First-principles data

gaseous TiCl3(dmae) (name: trichloro(2-dimethylaminoethoxo)titanium) was studied in ωB97M-V//ωB97X-D3(BJ), where its nitrogen 2p content of the orbital vacated by vertical electron removal equals 43 %, its chlorine 3p content of the orbital vacated by vertical electron removal equals 30 %, its hydrogen 1s content of the orbital vacated by vertical electron removal equals 12 %, its carbon 2p content of the orbital vacated by vertical electron removal equals 6 % and its root-mean-square radius of the orbital emptied on vertical ionisation equals 2.3 Å.
Within ωB97M-V//ωB97X-D3(BJ), gaseous BCl2(iPr-amd) (name: dichloro(N,N'-diisopropylacetamidinato)borane) is found to have a nitrogen 2p content of the orbital vacated by vertical electron removal of 80 %, a carbon 2p content of the orbital vacated by vertical electron removal of 9 %, a chlorine 3p content of the orbital vacated by vertical electron removal of 5 % and a root-mean-square radius of the orbital emptied on vertical ionisation of 1.9 Å.